Calculated properties

compound & symmetry & system & theory & tensile surface stress averaged over directions [N/m] \\
\hline
Ta$_{3}$W & Cmcm & (110) slab, TaW-terminated, with 2 Ta beneath & r2SCAN & 2.5 \\
PtPS4 & P-1 & (110) surface, ending in S over S and S & r²SCAN+rVV10 & 0.0 \\
YMn2Si2 & I4/mmm & (001)-oriented surface, top layer a half layer of Y, then Si & r2SCAN & 0.5 \\
LaYPd$_{2}$As$_{2}$ & P-3m1 & (0001) slab, terminated by half a plane of La, with As beneath & r2SCAN & 0.4 \\
monoclinic BaBiO3 & C2/m & (001) surface, ending in half a plane of Bi over 2 O & r2SCAN & 0.6 \\
NbVP & Pnma & (100) surface, ending in P over V & r2SCAN & 3.1 \\
Hf$_{2}$Ga & I4/mcm & (101) slab, Hf-terminated, with Ga beneath & r2SCAN & 2.2 \\
Ni5Ga3 & Cmmm & (010) surface, ending in half a plane of Ni over Ga & r2SCAN & 2.1 \\
Ca$_{2}$FeRhO$_{6}$ & P-1 & (11-2) slab, terminated by half a plane of O, with Ca$_{2}$FeRhO$_{2}$ beneath & r2SCAN & 0.3 \\
SrTiPt$_{2}$Al & I-4m2 & (001) slab, terminated by half a plane of Sr, with Pt beneath & r2SCAN & 1.2 \\
ordered SrSn$_{0.5}$Ge$_{0.5}$ & P2$_{1}$/m & (001) slab, Sr-terminated, with Sn beneath & r2SCAN & 0.6 \\
Sr$_{2}$Cu(AsO$_{4}$)$_{2}$ & C2/m & (001) slab, O-terminated, with O and Sr beneath & r2SCAN & 0.7 \\
Bi$_{10}$Te$_{3}$ & R-3m & (10-113) slab, Bi$_{10}$Te$_{3}$-terminated, with Bi$_{10}$Te$_{3}$ beneath & r²SCAN+rVV10 & -0.1 \\
copper monoselenide & Cmcm & (001) slab, Se-terminated, with Cu beneath & r2SCAN & 3.9 \\
half-Heusler MgNiBi & F-43m & (100) slab, terminated by half a plane of Ni, with MgBi beneath & r2SCAN & 0.1 \\
Ba$_{2}$VSe$_{4}$ & P2$_{1}$/m & (010) slab, Se-terminated, with Ba$_{2}$VSe$_{2}$ beneath & r²SCAN+rVV10 & 0.1 \\